DFT results

LiAgScAlSe4 (I-4) | BEEF-vdW | electron effective mass 0.93 m_e
monoclinic ordered Sr0.5Ca1.5SCl2 (Pm) | rVV10 | electron effective mass 0.75 m_e